According to v2-sregTM, a neutral Se vacancy (site 6 of 8) in TaSn2PtSe8 (Pm) (36-atom cell) has a density of states within about 0.4 eV of the Fermi level of 0.237 states/eV per atom. At the PBEsol level, As1 Hf4 P2 Sb1 (P-6m2) (remark: without LO-TO splitting) shows a highest zone-center phonon of 388 cm⁻¹. According to r2SCAN+rVV10, sulphotsumoite (Bi$_3$Te$_2$S) has a lattice constant a of 4.327 Å and a lattice constant c of 23.75 Å. When it is measured, a = 4.316, c = 23.43 Å (sulphotsumoite). At the N12 level, Cd5 Hg3 O8 (P1) (remark: doubtful: it includes the strain energy of another functional's geometry) shows an energy of mixing from HgO and CdO in the Pnma structure of 18.79 meV/atom. At the PBEsol level, Pd1 Pt1(11-20) (P-6m2) (6.8 Å film) shows a calculated band gap of 0.0 eV. At the PBEsol level, Ag1 Bi1 Mg1 (F-43m) shows a density of states within about 0.2 eV of the Fermi level of 0.214 states/eV per atom, a mean Fermi velocity of 8.379 10⁵ m/s, a shear modulus (Hill average) of 18.16 GPa, a Young's modulus (Hill average) of 49.45 GPa, an elastic constant C11 of 74.68 GPa and an elastic constant C12 of 51.79 GPa. According to HSE06, the (110) surface of PtIn5 (I4/mcm) (7.0 Å film) has a work function of 4.0 eV. According to PET-OMat-S (machine-learned potential), Mn1 Mo1 V2 (Fm-3m) has a bulk modulus of 215 GPa. According to HSE06, P substituting for Te (next to 4 Te) in BiSbTe3 (C2/m) (16.7% P) has a density of states within about 0.4 eV of the Fermi level of 0.333 states/eV per atom. According to PBEsol, a vanadium-for-tin substitution in Fe3 Sn1 (P6$_3$/mmc) (1 in 6) (remark: doubtful) has a density of states within about 0.4 eV of the Fermi level of 0.927 states/eV per atom, a spin polarisation near the Fermi level of -29.98 %, a net spin moment of the cell of 34.84 μB and a largest spin moment on one atom of 2.128 μB. According to PBEsol, Al3BN2P2 (P3m1) has a formation energy of -0.7 eV per atom. According to TM, YIrGe (Pnma) has a density of states within about 0.4 eV of the Fermi level of 0.418 states/eV per atom.